[MACE-MPA-0 (machine-learned potential)] Sr3ZrHf2O9 in P4/mmm, -2.25% biaxial strain in the (110) plane: energy relative to the unstrained cell = 14.95 meV/atom, mean in-plane stress, positive in tension = -7.659 GPa
[PBE] C54 TiSi2 in Fddd: computed band gap = 0.00 eV [lab value: band gap = 0 eV (face-centred orthorhombic, a metal, no gap)]
[PBE] Ba₂TiNbO₆ (barium titanium niobium oxide) in P4/mmm, uniaxial strain ∥ [100]: +2%, transverse dimensions constant: mean distance to the nearest neighbour = 2.205 Å, shortest distance from Ti to its first shell of neighbours = 2.043 Å, longest distance from Ti to its first shell of neighbours = 2.084 Å
[revPBE+D3(BJ)] In₂SeS in P3̄m1: formation energy = -0.57 eV/atom
[LDA] HfZr₃Se₈ (hafnium zirconium selenide) in P4̄3m, at 2 gigapascals: volume = 22.3 Å³/atom
[LDA] TiO₂ (titanium oxide) in P4₂/nmc: lowest optical phonon at the zone centre (negative if imaginary) = -117.9 cm⁻¹, mean electronic relative permittivity = 8.226, long-wavelength refractive index (mean over directions) = 2.868, birefringence (extraordinary less ordinary index) = -0.438 [lab value: TiO2 (phase not stated): refractive index = 2.853 (single crystal, at 435.8 nm, 298 K); TiO2 (rutile, P42/mnm): electronic permittivity = 7.37 (weighted mean over directions), size of the birefringence = 0.29 (at 589 nm)]
[LDA] ZrHfSe₂Te₂ in Pm, uniaxial strain ∥ [001]: -2.4%, transverse dimensions constant: density of states within about 0.2 eV of the Fermi level = 0.239 states/eV per atom, energy relative to the unstrained cell = 5.306 meV/atom, uniaxial stress, positive in tension = -2.548 GPa
[PBE] AgScTe₂ (silver scandium telluride) in P4̄m2, at 1 gigapascals: lattice constant a = 4.601 Å, lattice constant c = 6.365 Å, density = 5.028 g/cm³, mean distance to the nearest neighbour = 2.796 Å, mean distance from the Sc site to its 4 nearest neighbours = 2.795 Å
[PBEsol] RuScAl₂O₆ (ruthenium scandium aluminum oxide) in R3: density of states within about 0.2 eV of the Fermi level = 0.546 states/eV per atom, spin polarisation near the Fermi level = -99.48 %, largest spin moment on one atom = 0.591 μB
[optB88-vdW] AgLi₅O₂S in P4/mmm, uniaxial strain ∥ [100]: +1.5%, transverse dimensions constant (remark: doubtful): hole mass (harmonic mean over directions) = 1.189 m_e
[PET-MAD-S 1.6 (machine-learned potential)] K₄LiGaF₈ (potassium lithium gallium fluoride) in C2/m: volume = 14.9 Å³/atom
[PBEsol] ReSeTe, atomically thin sheet (remark: doubtful): work function = 3.53 eV
[PBEsol] HfTi₂WO₈ (hafnium titanium tungsten oxide) in Imm2: density of states within about 0.4 eV of the Fermi level = 0.485 states/eV per atom, spin polarisation near the Fermi level = 26.09 %, largest spin moment on one atom = 0.632 μB
[LDA] LuScTa₂O₈ (lutetium scandium tantalum oxide) in Cm (remark: doubtful: it includes the strain energy of another functional's geometry): formation energy = -3.52 eV/atom
[EAM (force field)] tetrataenite (FeNi), (100) in-plane biaxial strain of +3%, no out-of-plane cell relaxation: energy relative to the unstrained cell = 19.63 meV/atom, mean in-plane stress, positive in tension = 8.554 GPa
[PBE] Pb2ZrTiO6 in P4mm (remark: without LO-TO splitting): highest zone-center phonon = 741 cm-1
[PET-MAD-S 1.6 (machine-learned potential)] GeSiO₄ in C2, biaxially strained by -3% in the (001) plane: energy relative to the unstrained cell = 6.399 meV/atom, mean in-plane stress, positive in tension = -2.306 GPa
[HSE06@PBE] GeTe, atomically thin sheet: computed band gap = 0.87 eV
[PBEsol] TaHf₃S₆Se₂, atomically thin sheet, ε_biax = +3% in plane: density of states within about 0.2 eV of the Fermi level = 0.342 states/eV per atom, energy relative to the unstrained cell = 18.29 meV/atom, mean in-plane stress, positive in tension = 2.619 N/m
[PBE] NaFeO₂ (sodium iron oxide) in C2/m: lattice constant a = 5.374 Å, lattice constant b = 3.013 Å, lattice constant c = 5.664 Å, density = 4.238 g/cm³, mean distance to the nearest neighbour = 2.129 Å, β of the conventional cell = 108.7 ° [lab value: NaFeO2 (phase not stated): density = 4.05 g/cm³]
[LDA] Ru2PtAg in P3m1, at 12 GPa: volume = 13.7 Å³/atom
[PET-MAD-S 1.6+D3(BJ) (machine-learned potential)] Cs2Cd2Cl3Br3 in Pmm2: volume = 30.9 Å³/atom
[TPSS] Be2C in Fm-3m, -2.25% uniaxial strain along [111], other dimensions held: hole mass (harmonic mean over directions) = 0.312 m_e
[PBEsol] K₅CuSe₃ (potassium copper selenide) in P6̄2m: electron effective mass = 0.24 m_e
[PBEsol] PbHg₂Zn₂S₅ (lead mercury zinc sulfide) in Imm2, at the lattice parameters of CdHg₂Zn₂S₅: electron effective mass = 0.41 m_e
[revTPSS] SrCaZr2O6 in P4/mmm: computed smallest direct gap = 3.761 eV
[HSEsol] Pb₃Ti₂SnO₉ (lead titanium tin oxide) in P4/mmm: computed smallest direct gap = 2.902 eV
[LDA] RbSbF₆ in R3̄, at the lattice parameters of RbAsF₆: computed smallest direct gap = 4.669 eV
[PBEsol] MnP-type NiSi, (010) in-plane biaxial strain of -3%, no out-of-plane cell relaxation: mean distance to the nearest neighbour = 2.234 Å, shortest distance from Ni to its first shell of neighbours = 2.234 Å, longest distance from Ni to its first shell of neighbours = 2.593 Å
[PBEsol] Zn₂AsH in P4/mmm: volume = 13.9 Å³/atom
[PBEsol] Ni-In-Al compound Ni₃In₅Al in P3m1: density = 7.776 g/cm³, mean distance to the nearest neighbour = 2.581 Å, mean distance from the Ni site to its 8 nearest neighbours = 2.620 Å
[mBJ] RbNaO8I2 in R-3m: electron effective mass = 1.00 m_e